Computed values

Q: What does r²SCAN give for a (101) slab of PbLa₂ZrO₇ (space group Imma, No. 74) (remark: may be polar)?
A: The surface energy per unit area is 1.05 J m-2.

Q: What does r2SCAN+U give for LiCrSiO4 (space group Imma)?
A: The shear modulus μ is 119 GPa and the elastic modulus is 296 GPa.

Q: What does r²SCAN give for Ti₄MoN₅ (space group I4/mmm, No. 139)?
A: The average volume per atom is 9.6 A^3/atom.

Task: estimate the r²SCAN result for a (110) slab of NaAlSe₂ (space group I4/mcm, No. 140).
Answer: surface energy per unit area 0.17 J m-2